Simulation summary

[r²SCAN-D4/SMD//B3LYP-D4] the aqueous cleavage of the Hf-O bond of Hf(OH)3-OTi(OH)3 (a cluster model of doped or mixed HfO2) by HCl, 3 further explicit waters, etchant at 1 mol/L, its parts already together, a path on which the metal first binds the new group (remark: this method missed its lab check; includes the metal's uptake of water; the metal may hold too few waters; forms with a further bridge, which can be much lower, were left out): Gibbs free energy of the reactant complex relative to the separated reactants at 25 °C = -81.9 kJ/mol, Gibbs free energy of the first transition state (Hf-Cl bond formation) relative to the separated reactants at 25 °C = -47.7 kJ/mol, relative free energy ΔG of IM1 at 25 °C (bond still intact, new ligand other than water at the metal centre, separated reactants taken as zero) = -80.2 kJ/mol, ΔG‡(TS2, H transfer) measured from the separated reactants at 25 °C = -42.7 kJ/mol, relative Gibbs energy ΔG of INT2 (bond uncleaved, incoming non-water group bound to the metal, 25 °C, separated reactants as zero) = -48.3 kJ/mol, Gibbs free energy of TS3 (Hf-O bond cleavage) relative to the separated reactants at 25 °C = -7.8 kJ/mol
[r²SCAN+rVV10] ZrO2 in the tetragonal P42/nmc phase with 6.25% gallium and 6.25% tantalum substitution on the cation sublattice, stress-free, one quasi-random Zr28Ga2Ta2O64 cell (remark: the cell is held, and may deform if free): Born effective charge Z* of Ga (average) = 3.34 e, Born effective charge Z* of Zr (average) = 5.42 e, Born effective charge Z* of Ta (average) = 6.37 e, Born effective charge Z* of O (average) = -2.67 e
[r²SCAN+rVV10//rev-vdW-DF2] decomposition of surface-bound MoO(OH) to surface-bound MoO2 and hydrogen adatom on Mo(321) (remark: this method puts whole depositions too far uphill): reaction energy with each species adsorbed separately = -1.48 eV
[r²SCAN on r²SCAN+rVV10 geometries] a free-standing (100) film of 6 cation layers cut from antipolar orthorhombic (Pbca) HfO2, indexed on a 10.0 × 5.2 × 5.0 Å cell, with 1 H2O taken up on each face per 26 Å² cell (remark: not checked against measurements): E_form from bulk monoclinic P21/c and free molecular H2O at 0 K = 290.4 meV per cation, parent-crystal ΔE vs. bulk monoclinic (P21/c) = 44.1 meV per cation